Computed values

[r2SCAN shifted to the HSE06 gap] trigonal Cs2Sn2Ge2O7 [P-3m1]: refractive index at long wavelengths = 1.89, electronic permittivity = 3.56, refractive index at 589 nm = 1.95, birefringence at long wavelengths = 0.084, birefringence at 589 nm = 0.114, Abbe number = 18
[r²SCAN] triclinic Ni3AlGe [P-1]: volume = 11.7 Å³ per atom
[r²SCAN] orthorhombic Sr4Pd3In [Pmm2]: interband ε2 (0.5 eV) = 54, interband ε2 (0.75 eV) = 37, interband ε2 (1 eV) = 21, interband ε2 (1.25 eV) = 14, interband ε2 (1.5 eV) = 16, interband ε2 (2 eV) = 12
[r2SCAN+U] Li4Cu3AcF12 [Im-3]: site moments (Cu) = 0.55 μB
[r²SCAN] Ti5NiSb2 [I4/mcm]: volume = 17.3 Å³ per atom
[r²SCAN] MgMnSnS4 [Imma]: largest spin moment within a sphere = 4.33 μB, best other order less best altermagnet = -8.6 meV per magnetic atom
[HSE] monoclinic C16H19FO [P2_1]: calculated band gap = 4.80 eV
[r²SCAN] rhombohedral Ca3MnTa3N8 [R-3m]: quadrupole coupling size (Mn) = 15.0 MHz, highest NQR line (Mn) = 4.49 MHz, field gradient Vzz (Ta) = -11.5 ×10²¹ V/m², field gradient's asymmetry (Ta) = 0.47, quadrupole coupling size (Ta) = 885 MHz, highest NQR line (Ta) = 185 MHz
[r²SCAN] ScNiGe2 [R-3m]: nearest neighbours (Ni–Ge) = 2.40 Å, nearest neighbours (Sc–Ge) = 2.77 Å
[r2SCAN+rVV10] AuSn4As2 [P-1]: interband ε2 (3 eV) = 15, interband ε2 (5 eV) = 5.9
[r²SCAN] rhombohedral Sc3Fe8Al [R3m]: field gradient Vzz (Al) = 0.17 ×10²¹ V/m², field gradient's asymmetry (Al) = 0.00, quadrupole coupling size (Al) = 0.611 MHz, highest NQR line (Al) = 0.183 MHz
[r²SCAN] tetragonal InGa5Al [P4/mmm]: electrons per atom (filled shells, Ga 4p) = 1.9, band centre from the Fermi level (filled shells, Ga 4p) = -4.25 eV, electrons per atom (filled shells, Al 3p) = 1.8, band centre from the Fermi level (filled shells, Al 3p) = -5.09 eV
[r2SCAN+rVV10 shifted to the HSE06 gap] trigonal SrCd2Cl6 [P-31m]: onset of direct absorption at 1 per μm = 5.55 eV, calculated onset above band gap = 0.25 eV, onset of direct absorption at 10 per μm = 6.20 eV, direct absorption at 589 nm = 0.00 per μm, efficiency of an ideal solar cell 0.5 μm thick by direct absorption = 0.0 %
[HSE] monoclinic RbTlHgBr4 [P2_1/m]: calculated band gap = 3.56 eV
[r²SCAN] MgNi2-type NbZn2: states at the Fermi level = 0.28 per eV per atom
[r²SCAN] orthorhombic TaNbB3 [Cmcm]: calculated band gap = 0.00 eV
[r²SCAN] monoclinic Ca2PtGa2 [C2/m]: resistivity times mean free path along worst axis = 49.8 ×10⁻¹⁶ Ω m²
[r²SCAN] hexagonal CrCo7 [P-6m2]: net moment = 1.01 μB per atom
[r2SCAN+rVV10] Rb2SrCl6 [C2/m]: mean Bader basin volume (Rb) = 28.1 Å³, mean Bader basin volume (Sr) = 19.6 Å³, mean Bader basin volume (Cl) = 33.9 Å³
[r²SCAN] Cs2Au3Tl [Pmma]: electrons per atom (filled shells, Cs 5p) = 6.0, band centre from the Fermi level (filled shells, Cs 5p) = -9.98 eV, electrons per atom (filled shells, Au 5d) = 9.8, band centre from the Fermi level (filled shells, Au 5d) = -4.06 eV, electrons per atom (filled shells, Tl 6s) = 1.6, band centre from the Fermi level (filled shells, Tl 6s) = -6.36 eV
[r²SCAN] tetragonal V2CuGa [P4/mmm]: quadrupole coupling size (Cu) = 28.8 MHz, highest NQR line (Cu) = 14.4 MHz, field gradient Vzz (Ga) = -6.83 ×10²¹ V/m², field gradient's asymmetry (Ga) = 0.00, quadrupole coupling size (Ga) = 28.3 MHz, highest NQR line (Ga) = 14.1 MHz
[r2SCAN with spin–orbit coupling] rhombohedral Cs4SrH6 [R-3c]: valence spin splitting = 0.00 meV, valence spin splitting coefficient α = 0.00 eV Å, conduction spin splitting = 0.00 meV, conduction spin splitting coefficient α = 0.00 eV Å
[HSE] tetragonal CsK2TaTe4 [I-42m]: calculated band gap = 1.88 eV
[HSE] C26H22N6 [P-1]: calculated least direct gap = 3.05 eV, calculated band gap with spin-orbit coupling = 2.94 eV